DFT results

Q: What does RPBE give for nitrogen diffusion along the (10-11)[1-210] symmetric tilt grain boundary in hexagonal close-packed titanium (remark: the same calculation in r2SCAN missed its lab check)?
A: The ΔE_sub of N relative to the most stable N state there is 1.45 eV and the relative energy of interstitial N, referenced to the most stable N state there is 0.00 eV.

Task: estimate the r2SCAN result for N diffusion along the Σ13 (431)[-111] symmetric tilt grain boundary in bcc Mo (remark: this method missed its lab check).
Answer: ΔE_sub of N relative to the most stable N state there 0.70 eV and relative energy of interstitial N, referenced to the most stable N state there 0.00 eV

Task: estimate the r2SCAN result for N interface diffusion at the Cu(111) ∥ α-Al2O3(0001) CSL interface (Al-terminated) (matched at 13:4 surface cells, rotated by 13.9°, Al2O3 strained by -4.2% and -4.2%) (remark: this method missed its lab check; an idealized interface; the cell's two interfaces act on each other across the thin layer).
Answer: ΔE_sub of N relative to the most stable N state there 0.12 eV and relative energy of interstitial N, referenced to the most stable N state there 0.00 eV